Task: estimate the scalar-relativistic r²SCAN result for an isolated pair of neutral Cl and Hg atoms (lowest electronic state found, spin-unrestricted).
Answer: net number of unpaired spins (1.3 Å apart) 1, net number of unpaired spins (1.4 Å apart) 1, net number of unpaired spins (1.5 Å apart) 1, net number of unpaired spins (1.6 Å apart) 1, net number of unpaired spins (1.8 Å apart) 1 and net number of unpaired spins (2 Å apart) 1

Task: estimate the r²SCAN ΔSCF result for a vacancy of As in zinc-blende GaAs (F-43m) (charge +1, atom: Ga with 3 As at 2.40 Å, 2.9 Å from the defect) (remark: such values missed their lab check, which had only other elements; one k-point can split like atoms by about 0.3 eV).
Answer: core-level Ga 2p binding-energy shift (relative to the perfect crystal) 0.70 eV, initial-state part of the Ga 2p shift (relative to the perfect crystal) 0.79 eV and final-state (screening) part of the Ga 2p shift (relative to the perfect crystal) -0.09 eV

Task: estimate the PBEsol ΔSCF on r²SCAN+rVV10 geometries result for a Si atom (bonded to 2 N and 2 C) of intact adsorbed SiMe2(NMe2)2 on clean AlN(10-10) (θ = 1.08 nm⁻²) (remark: its lab check passed, but had no case like this; at best metastable, as a reacted form is lower).
Answer: core-level Si 2p3/2 binding energy (from the vacuum level of the adsorbate-free surface, calibrated to one measured line) 107.42 eV

Task: estimate the r²SCAN+rVV10 result for a shorted capacitor of wurtzite Al0.67Sc0.33N (0001) between Co-ended CoAl(001) electrodes (8 cation planes thick, ordered alloy with zigzag chains of the rarer cation, CsCl-type CoAl strained to fit the film, abrupt single-domain model, planes counted from the interface that the polarization points away from) (remark: not checked against measurements).
Answer: density of states at the Fermi level in cation plane 1 0.035 per eV per cation, density of states at the Fermi level in cation plane 2 0.0036 per eV per cation, density of states at the Fermi level in cation plane 3 0.00043 per eV per cation, density of states at the Fermi level in cation plane 4 6.4e-05 per eV per cation, density of states at the Fermi level in cation plane 5 9.8e-05 per eV per cation and density of states at the Fermi level in cation plane 6 0.00052 per eV per cation

Q: What does transition-state theory on rev-vdW-DF2//r²SCAN+rVV10 give for the reaction [C6H5N]H* + Ru(EtCp)2 → [C6H5N]Ru(EtCp)* + EtCpH (Ru(EtCp)2 = bis(ethylcyclopentadienyl)ruthenium) at a full inhibitor layer of aniline (bound by aniline + OH* → C6H6N* + H2O; 4.5 per nm²), less one molecule per cell, on a-Al2O3 with an OH site density of 7.2 sites/nm² (1.11 nm² supercell, gas pressure 10 Pa) (remark: not checked against measurements; a higher saddle may lie on the way; crowded by its periodic images; one patch of a glass that a learned potential made; the slab has a lower form; with estimated vibrations)?
A: The log10 of the net rate per site in s⁻¹, ignoring competing reactions (150 °C) is -41.3, the log10 of the net rate per site in s⁻¹, ignoring competing reactions (250 °C) is -33.9 and the log10 of the net rate per site in s⁻¹, ignoring competing reactions (350 °C) is -28.9.

Q: What does ωB97M-V//ωB97X-D3(BJ) give for gaseous RuO2(OH)2 (name: dihydroxodioxoruthenium)?
A: The Ru 4d share of the orbital emptied by vertical ionization is 55 %, the O 2p share of the orbital emptied by vertical ionization is 39 % and the root-mean-square radius of the orbital emptied by vertical ionization is 1.4 Å.

Task: estimate the transition-state theory on HSE06-D3(BJ)//r²SCAN+rVV10 result for the reaction AsH3(g) + H* → AsH2* + H2(g) (exchange with a surface group; the two bonds swap partners) at a surface Si atom at a step's edge on H-covered Si(001)-2×1 with unrebonded SB steps (4.73 nm² cell) (remark: not checked against measurements).
Answer: log10 of the rate constant of crossing the barrier in s⁻¹ (from the adsorbed state, 800 °C) 2.5

Task: estimate the B3LYP-D4/C-PCM result for intermediate IM2 in the attack of H3PO4 on Si(OH)3-OSi(OH)3 (a molecular model of SiO2) leading to Si–O cleavage in water (3 further explicit waters, etchant at 1 mol/L, associative path; at this point: adduct).
Answer: Si-O distance (bond to the leaving group) 1.911 Å